crystal  case  functional  remark  e²Qq/h (⁵⁹Co) [MHz]
A-La2O3  Co substitutional on La, charge +1, spin 5/2, about C3v symmetry, nucleus: Co with 4 O at 1.79 to 1.84 Å, part of the defect and with the most spin  DD-PBE0 on HSE06 geometries  not checked against measurements  71.6